DFT results

We ran r2SCAN+rVV10 on a surface Ir atom (bonded to H and 9 Ir, and to C and B of the adsorbate; 0.1 Å above the adsorbate-free surface's top heavy atom; one of 3 alike) beside intact adsorbed BMe3 on Ir(111) (clean surface) (areal coverage of 0.98 per square nanometer) (remark: at best metastable, as a reacted form is lower) and found that its bond length Ir-H is 1.85 Å, its shortest bond length Ir-Ir is 2.71 Å, its longest bond length Ir-Ir is 2.78 Å, its bond length Ir-C (to the adsorbate) is 2.37 Å and its bond length Ir-B (to the adsorbate) is 2.57 Å.